When a neutral W vacancy in TaW7 (P4/mmm) (site 4i at 0 0.5 0.25, W-rich) is calculated with r2SCAN, the formation energy of the unrelaxed defect is 4.17 eV and the change in net magnetic moment is 0.0 μB.